DFT results

polar orthorhombic (Pca21) ZrO2 with Nb on 12.5% of the cation sites and compensating vacancies on 3.12% of the cation sites (stress-free, one quasi-random Zr27Nb4O64 cell, single domain, axis 1 the long one and 3 along the polarization as counted from fluorite) was studied in r2SCAN+rVV10 (remark: not checked against measurements), where its elastic stiffness C11 equals 315 GPa, its elastic stiffness C22 equals 333 GPa, its elastic stiffness C33 equals 331 GPa, its elastic stiffness C23 equals 100 GPa, its elastic stiffness C13 equals 80 GPa and its elastic stiffness C12 equals 110 GPa.